Crystal; Space group; Method; Result
Ga5CuY; P4/mmm, no. 123; r2SCAN; "width of the energy range where the principal components of Re ε differ in sign 0.00 eV; absorptive part ε2 of the interband dielectric function averaged from 800 to 2500 nm 48"
PtCo3; I4/mmm, no. 139; r2SCAN; "modulus of the Co atomic spin moment with SO coupling 2.08 μB; modulus of the Pt atomic spin moment with SO coupling 0.36 μB; net spin magnetic moment including spin–orbit interaction 6.24 μB per formula unit"
ordered Ba2.5Sr2.5Mg; C2/m, no. 12; r2SCAN; "⟨V_Bader⟩(Ba) 50.7 Å^3; ⟨V_Bader⟩(Sr) 51.7 Å^3; ⟨V_Bader⟩(Mg) 66.9 Å^3"
L10 iron palladium; -; r2SCAN; "plasma energy 6.89 eV; root-mean-square Fermi velocity 6.42 ×10⁵ m/s; electrical resistivity times electron MFP 7.92 ×10⁻¹⁶ Ω m²; lowest Drude plasma frequency 6.78 eV; largest principal plasma frequency 7.11 eV; ρλ product along the best axis 7.70 ×10⁻¹⁶ Ω m²"
MgPd8Au2; C2/m; r2SCAN; "Pd 4d orbital occupancy per atom 9.4; centre of gravity of the occupied Pd 4d states with respect to the Fermi energy -2.33 eV; Au 5d orbital occupancy per atom 9.7; centre of gravity of the occupied Au 5d states with respect to the Fermi energy -4.01 eV"
Ag2Cl3; C2/c, no. 15; r2SCAN+rVV10; volume 22 Å³/atom
Pt9Ni2Mn; P4/mmm, no. 123; r2SCAN; net magnetic moment μ 0.7 μ_B/atom
TiFeRhGa; F-43m; r2SCAN; net magnetic moment μ 0.0 μ_B/atom
Pb2Mg2Rb3Cs; Pm, no. 6; r2SCAN shifted to the HSE06 gap; "zero-frequency electronic refractive index 3.51; ε∞ 12.3; RI at 589 nm 2.52; Δn(λ → ∞) 0.670; birefringence Δn at 589 nm 1.008; optical absorption edge at 1 μm⁻¹ (direct transitions only) 0.66 eV"
Mo2LaSbO9; C2/c, no. 15; r2SCAN; "shear modulus 20.3 GPa; tensile modulus 52.5 GPa; lateral contraction ratio ν 0.29; mass per unit volume 4.45 g/cm^3; inverse volume compressibility 41.2 GPa; elastic anisotropy (universal index) 0.61"
Ni12Sc; I4/mmm, no. 139; r2SCAN; "distance between nearest nickel atoms 2.30 Å; shortest Sc–Ni distance 2.85 Å"
SrPd2GaAl; P4/nmm; r2SCAN; "ε″ (interband, 0.5 eV) 125; ε″ (interband, 0.75 eV) 55; ε″ (interband, 1 eV) 32; ε″ (interband, 1.25 eV) 22; ε″ (interband, 1.5 eV) 17; ε″ (interband, 2 eV) 8.9"
PaScLi2Se4; P2/m, no. 10; r2SCAN; calculated band gap including spin-orbit coupling 0.00 eV
Co6Zn4MgO16; Cm, no. 8; r2SCAN+U; "m*h,a 6.9 m₀; b-axis hole mass mh,b 7.8 m₀"
SrB2S4; R-3; r2SCAN; "electron effective mass mn* (density of states) 5.1 m₀; effective density of states in the conduction band at room temperature 2.9e+20 per cm³; ΔE to next CB 0.00 eV; effective mass of a hole (m*h) 3.4 m₀; effective hole mass for density of states calculations 8.3 m₀; valence band effective density of states Nv at room temperature 6e+20 per cm³"
Zn2Ag4Y3; C2/m, no. 12; r2SCAN; "plasma energy 3.95 eV; root-mean-square Fermi velocity 4.43 ×10⁵ m/s; electrical resistivity times electron MFP 15.6 ×10⁻¹⁶ Ω m²; lowest Drude plasma frequency 3.30 eV; largest principal plasma frequency 4.54 eV; ρλ product along the best axis 12.4 ×10⁻¹⁶ Ω m²"